Calculations on the Al$_{Si}$-As$_{Si}$ associate in Si (lowest-energy configuration for each charge state) with DD-r2SCAN yield a relaxation volume (charge 0) of 6.8 Å³, a slope of the formation energy with tensile biaxial strain in the (001) plane (charge 0) of -54 meV/%, a slope of the formation energy with tensile strain under uniaxial stress along [110] (charge 0, minimum over orientations) of -27 meV/% and a slope of the formation energy with tensile strain under uniaxial stress along [110] (charge 0, maximum over orientations) of -23 meV/%.